First-principles data

| formula | system | method | remark | initial-state energy, EIS, with the lone neutral site and NH3 in the gas phase as the energy zero [eV] | transition-state energy relative to the isolated neutral site and gas-phase NH3 [eV] | final-state energy relative to the isolated neutral site and gas-phase NH3 [eV] |
|---|---|---|---|---|---|---|
| oxygen vacancy (V_O) close to the interface between amorphous SiO2 and amorphous InGaZnO4 (model 2) | 5.4 Å into the amorphous SiO2 from interface 1, total charge 0, reaction: Si-Si + NH3 → Si-NH2 + H-Si | HSE06 hybrid DFT | one path at one site in one model; not checked against measurements | -0.24 | 2.32 | 0.39 |